Computed values

According to DFT (LDA), the (11-20) surface of CaScB4 in P6/mmm (6.3 Å film) has a vacuum work function of 3.19 eV. According to TM, the (110) surface of Mg2YNi in Cmcm (11.1 Å film) has a vacuum work function of 3.57 eV. At the DFT (r2SCAN) level, Fe$_{9}$PtPd$_{2}$(0001) in P-3m1, No. 164 (6.4-Å-thick slab) shows a vacuum work function of 4.78 eV. According to r2SCAN+D3(BJ)-ATM, In$_{4}$AsSb$_{3}$(010) in C2/m, No. 12 (8.3-Å-thick slab) has a vacuum work function of 4.73 eV. According to rev-vdW-DF2, Ti$_{3}$InAl$_{2}$(110) in P4/mmm, No. 123 (8.1-Å-thick slab) has a vacuum work function of 4.12 eV. According to DFT-PBEsol, the (001) face of VP$_{4}$ (vanadium tetraphosphide) in C2/c, No. 15 (8.1-Å-thick slab) has a vacuum work function of 5.10 eV. At the DFT-PBEsol level, the (100) surface of Pd5Au7 in C2/m (19.3 Å film) shows a vacuum work function of 5.32 eV. According to DFT-PBEsol, a (110) surface slab of TiMoC (~8 Å thick) has a vacuum work function of 3.60 eV. According to DFT (r2SCAN), the (100) surface of Pd4AuIn in C2/m (8.4 Å film) has a vacuum work function of 4.60 eV. At the HLE17 level, Rh$_{3}$Ni$_{2}$CuAl$_{6}$(001) in C2/m, No. 12 (18.7-Å-thick slab) shows a vacuum work function of 5.34 eV. At the rev-vdW-DF2 level, BaMg$_{2}$AgSi(100) in I4mm, No. 107 (9.1-Å-thick slab) shows a vacuum work function of 3.28 eV. According to DFT (r2SCAN), a (10-10) surface slab of CoAuSn$_{4}$ (approx. thickness: 8 Å, orientation: {211} (parent cubic basis)) has a vacuum work function of 4.47 eV. According to DFT (r2SCAN), Ru$_{5}$Co$_{2}$(11-20) in R-3m, No. 166 (4.0-Å-thick slab) (remark: doubtful) has a vacuum work function of 4.29 eV. According to MS0, CsCl-type LaAg(110) in Pm-3m, No. 221 (15.9-Å-thick slab) has a vacuum work function of 2.79 eV. According to DFT (LDA), MgYAl$_{4}$(10-10) in P-3m1, No. 164 (14.3-Å-thick slab) has a vacuum work function of 3.26 eV. According to MS1, Zr$_{2}$AuGe$_{2}$(100) in P4/mbm, No. 127 (3.4-Å-thick slab) has a vacuum work function of 4.58 eV. At the BEEF-vdW level, Ni$_{2}$AuSn$_{4}$(11-20) in R-3m, No. 166 (8.4-Å-thick slab) shows a vacuum work function of 4.67 eV. At the DFT-PBEsol level, Ta$_{2}$NbRu(110) in Fm-3m, No. 225 (6.8-Å-thick slab) shows a vacuum work function of 4.62 eV. At the DFT (LDA) level, Ca$_{5}$PdAu$_{4}$(110) in P4/mmm, No. 123 (10.0-Å-thick slab) shows a vacuum work function of 2.40 eV. At the r2SCAN+SOC level, Sr$_{3}$Mg$_{2}$(110) in P4/mmm, No. 123 (11.8-Å-thick slab) shows a vacuum work function of 2.78 eV. According to HSE12s, Na$_{6}$CdGe$_{2}$(010) in C2/m, No. 12 (7.8-Å-thick slab) has a vacuum work function of 3.08 eV. According to rev-vdW-DF2, a free-standing 2D crystal of Hf$_{2}$TaTe$_{6}$ in C2/m, No. 12 (2 monolayers) has a vacuum work function of 4.76 eV. According to r2SCAN+D3(BJ), a free-standing 2D crystal of Pd$_{5}$SnSe$_{2}$ has a vacuum work function of 4.98 eV. According to TM, the (100) surface of InGa2Sn in P4/nmm (9.8 Å film) has a vacuum work function of 3.90 eV.